cubic AuIn in No. 221 by PET-OMAD-S (machine-learned potential) => ΔE relative to Cm 12.28 meV atom⁻¹
tetragonal MnGa₂Ge in No. 136 by PBE => net spin moment 0.00 Bohr magnetons per atom
tetragonal InAl₂Bi₃ in No. 119 by PBEsol => min. optical phonon freq. at Γ (imag. as negative) 27.86 cm⁻¹
InP (indium phosphide), (001) plane strained biaxially by -4.5% by SCAN => strain energy 36.03 meV atom⁻¹, mean in-plane normal stress in the tension-positive convention -4.780 GPa
Si2CGe in Pmn21, +3.6% shear strain between [001] and [010] by vdW-DF-cx => N(E) within ~0.2 eV of EF 0.131 states/eV per atom
rhombohedral Na₅Cl₄Br in No. 166, (0001) plane strained biaxially by +2.4% by PBEsol => unit cell dimension a 4.098 Å, lattice parameter c 47.97 Å, crystallographic density Dx 2.404 g/cm^3, avg. NN distance rNN 2.846 Å, shortest Na–neighbor distance in the first coordination shell 2.835 Å, maximum first-shell bond length around sodium 2.936 Å
orthorhombic Pd₃Au₂InSn₂ in No. 25 by PBEsol => N(E) within ~0.2 eV of EF 0.337 states/eV per atom
trigonal ScGa₃Al₂N₆ in No. 156, external pressure of 8 GPa by PBE => unit cell dimension a 3.184 Å, lattice parameter c 15.51 Å, crystallographic density Dx 4.784 g/cm^3, avg. NN distance rNN 1.923 Å, shortest Ga–neighbor distance in the first coordination shell 1.936 Å, maximum first-shell bond length around gallium 1.961 Å